When the Mn(B) defect in BN (F-43m) (charge -1, spin 5/2, about Td symmetry, nucleus: B with 4 N at 1.56 to 1.57 Å, 3.61 Å from the atom with the most spin, mean of 6 alike) is calculated with DD-PBE0 on HSE06 geometries, the isotropic component of the boron-11 hyperfine interaction is -0.05 MHz, the b(¹¹B) (A∥ = a + 2b) is 0.54 MHz, the C_Q(¹¹B) is -0.17 MHz and the spin-up minus spin-down electron count in the atom's Voronoi cell is 0.001 electrons.